Simulation summary

When a Si atom (bonded to 4 Si at 2.34 to 2.62 Å; 2.1 Å from the defect's centre; 3.4 Å into the Si0.75Ge0.25 from the interface) at a Ge vacancy (charge -1; spin moment 1 μB; 2.1 Å into the Si0.75Ge0.25 from the interface) in a stack of SiO2 on Si0.75Ge0.25(001) pseudomorphic to Si is calculated with PBEsol ΔSCF on HSE06 geometries (remark: atoms' shifts narrowly missed their lab check; one small model of the interface; the alloy is an ordered stand-in; the mean of any spin-split line; the frozen core made Si's shifts 12% too large in test molecules), the Si 2p core-level shift relative to the mean binding energy inside defect-free Si0.75Ge0.25 is -0.75 eV. We ran r²SCAN ΔSCF on HSE06 geometries on a Si atom (bonded to 3 O at 1.58 to 1.68 Å and 1 Si at 2.33 Å; 1.4 Å from the defect's centre; 1.6 Å into the amorphous SiO2 from the interface) at an O vacancy (charge 0; 2.0 Å into the amorphous SiO2 from the interface) in a stack of heterostructure of SiO2 on 4H-SiC with (11-20) substrate orientation (remark: atoms' shifts narrowly missed their lab check; one small model of the interface; the frozen core made Si's shifts 12% too large in test molecules) and found that its defect-induced shift in the Si 2p binding energy of the same atom is -0.87 eV. When a Si atom (bonded to 1 H at 1.47 Å and 3 Si at 2.32 to 2.33 Å; bonded to the added H; 2.1 Å into the Si from the interface) at a Si vacancy with added 3 H (charge -1; 3.3 Å into the Si from the interface) in a stack of SiO2 on Si(001) (model 3) is calculated with PBEsol ΔSCF on HSE06 geometries (remark: atoms' shifts narrowly missed their lab check; one small model of the interface; the frozen core made Si's shifts 12% too large in test molecules), the Si 2p core-level shift relative to the mean binding energy inside defect-free Si is -0.51 eV, the initial-state contribution to the Si 2p core-level shift relative to the mean line position inside the defect-free Si is -0.83 eV and the contribution of final-state effects to ΔE_B(Si 2p), measured from the mean E_B inside the Si without the defect is 0.32 eV. When a Si atom (bonded to 2 Si at 2.35 to 2.37 Å, 1 Ge at 2.39 Å and 1 Sb at 2.56 Å; bonded to the added Sb; 1.8 Å into the Si0.75Ge0.25 from the Si0.75Ge0.25/SiO2 interface at the channel's upper face) at a Si dangling bond (backed by one Ge, one O and one Si) with Sb in place of the Si (charge 0; 0.3 Å into the Si0.75Ge0.25 from the Si0.75Ge0.25/SiO2 interface at the channel's upper face) in a stack of HfO2/SiO2 on s-Si0.75Ge0.25(001) (pseudomorphic to Si) is calculated with r²SCAN ΔSCF on HSE06 geometries (remark: atoms' shifts narrowly missed their lab check; one small model of the interface; the alloy is an ordered stand-in; the frozen core made Si's shifts 12% too large in test molecules), the defect-induced shift in the Si 2p binding energy of the same atom is 0.04 eV. When a Si atom (bonded to 3 Ge at 2.36 to 2.38 Å and 1 Si at 2.38 Å; 5.5 Å from the defect's centre; 6.0 Å into the Si0.5Ge0.5 from the Si0.5Ge0.5/SiO2 interface at the channel's upper face) at interstitial H (charge +1; 8.1 Å into the Si0.5Ge0.5 from the Si0.5Ge0.5/SiO2 interface at the channel's lower face) in a stack of HfO2/SiO2 on s-Si0.5Ge0.5(001) (pseudomorphic to Si) is calculated with PBEsol ΔSCF on HSE06 geometries (remark: atoms' shifts narrowly missed their lab check; one small model of the interface; the alloy is an ordered stand-in; includes a wider rearrangement of the stack; atoms move off their sites; the frozen core made Si's shifts 12% too large in test molecules), the Si 2p core-level shift relative to the mean binding energy inside defect-free Si0.5Ge0.5 is 0.15 eV, the Si 2p initial-state shift with respect to the average binding energy in the interior of the Si0.5Ge0.5 without the defect is 0.16 eV and the Si 2p CLS, final-state term (zero at the mean line inside defect-free Si0.5Ge0.5) is -0.01 eV. We ran PBEsol ΔSCF on HSE06 geometries on a Si atom (bonded to 1 H at 1.53 Å, 1 O at 1.64 Å and 2 Si at 2.35 to 2.38 Å; 2.2 Å from the defect's centre; 1.0 Å into the Si from the interface) at a regular Si-Si bond with added F (charge 0; spin moment 1 μB; 0.9 Å into the Si from the interface) in a stack of Si4O5N2/Si(001) (remark: atoms' shifts narrowly missed their lab check; one small model of the interface; the mean of any spin-split line; a bond of the stack has broken; the frozen core made Si's shifts 12% too large in test molecules) and found that its Si 2p core-level shift relative to the mean binding energy inside defect-free Si is 0.92 eV. When a Si atom (bonded to 4 O at 1.59 to 1.72 Å; 3.8 Å from the defect's centre; 1.7 Å into the amorphous SiO2 from the interface) at an O vacancy with added H (charge +3; 0.9 Å into the amorphous HfO2 from the interface) in a stack of non-crystalline HfO2 layer over a non-crystalline SiO2 underlayer is calculated with PBEsol ΔSCF on HSE06 geometries (remark: atoms' shifts narrowly missed their lab check; one small model of the interface; includes a wider rearrangement of the stack; atoms move off their sites; the passivant doesn't stay bonded at the defect; the frozen core made Si's shifts 12% too large in test molecules), the defect-induced shift in the Si 2p binding energy of the same atom is 1.63 eV, the Si 2p ΔBE, initial-state part (with defect minus without, same atom) is 1.53 eV and the final-state term of ΔE_B(Si 2p) relative to the same atom in the defect-free model is 0.10 eV. When a Si atom (bonded to 3 O at 1.64 Å and 1 Si at 2.50 Å; 1.3 Å from the defect's centre; 1.9 Å into the amorphous SiO2 from the interface) at an O vacancy (charge 0; 2.9 Å into the amorphous SiO2 from the interface) in a stack of non-crystalline Al2O3 layer over a non-crystalline SiO2 underlayer is calculated with HSE06 ΔSCF (remark: atoms' shifts narrowly missed their lab check; one small model of the interface; the frozen core made Si's shifts 12% too large in test molecules), the defect-induced shift in the Si 2p binding energy of the same atom is -0.30 eV. When a Si atom (bonded to 1 H at 1.62 Å, 2 Si at 2.33 to 2.34 Å and 2 Ge at 2.37 to 2.58 Å; bonded to the added H; 8.9 Å into the Si0.5Ge0.5 from the interface) at interstitial H (charge -1; 7.9 Å into the Si0.5Ge0.5 from the interface) in a stack of SiO2 on Si0.5Ge0.5(001) pseudomorphic to Si is calculated with HSE06 ΔSCF (remark: atoms' shifts narrowly missed their lab check; one small model of the interface; the alloy is an ordered stand-in; the frozen core made Si's shifts 12% too large in test molecules), the defect-induced shift in the Si 2p binding energy of the same atom is -0.46 eV. When a Si atom (bonded to 4 N at 1.68 to 1.88 Å; 2.4 Å from the defect's centre; 4.4 Å into the amorphous Si3N4 from the interface at the N face (000-1) of Al0.25Ga0.75N) at an N vacancy (charge +3; 5.3 Å into the amorphous Si3N4 from the interface at the N face (000-1) of Al0.25Ga0.75N) in a stack of Si3N4 on the polar faces of Al0.25Ga0.75N is calculated with HSE06 ΔSCF (remark: atoms' shifts narrowly missed their lab check; one small model of the interface; includes a wider rearrangement of the stack; atoms move off their sites; the frozen core made Si's shifts 12% too large in test molecules), the Si 2p BE shift (reference: mean peak position inside the amorphous Si3N4, defect absent) is 0.90 eV. When a Si atom (bonded to 1 H at 1.50 Å and 3 O at 1.60 to 1.71 Å; bonded to the added H; 2.6 Å into the amorphous SiO2 from the electrode's outer plane) at H on O's site (2.0 Å into the amorphous SiO2 from the electrode's outer plane) in a stack of metal-insulator-metal stack (amorphous SiO2, TiN(001) electrodes, O excess of 1.7 atoms/nm²) is calculated with r²SCAN ΔSCF (remark: atoms' shifts narrowly missed their lab check; one small model of the interface; the frozen core made Si's shifts 12% too large in test molecules), the defect-induced shift in the Si 2p binding energy of the same atom is -0.59 eV. We ran PBEsol ΔSCF on HSE06 geometries on a Si atom (bonded to 3 N at 1.73 to 1.77 Å and 1 Si at 2.63 Å; 1.3 Å from the defect's centre; 3.3 Å into the amorphous Si3N4 from the interface at the N face (000-1) of GaN) at an N vacancy (charge -1; 4.0 Å into the amorphous Si3N4 from the interface at the N face (000-1) of GaN) in a stack of Si3N4/GaN stack with interfaces on the polar GaN faces (remark: atoms' shifts narrowly missed their lab check; one small model of the interface; a bond of the stack has broken; the frozen core made Si's shifts 12% too large in test molecules) and found that its defect-induced shift in the Si 2p binding energy of the same atom is -0.54 eV, its Si 2p ΔBE, initial-state part (with defect minus without, same atom) is -0.06 eV and its final-state term of ΔE_B(Si 2p) relative to the same atom in the defect-free model is -0.48 eV.